Q: What does r2SCAN give for V3MoSi2 [Fmm2] (on the lattice of Ta3MoSi2) (remark: doubtful)?
A: The electron-phonon coupling constant λ is 1.174 and the electrons' mean free path at 300 K is 1.007 nm.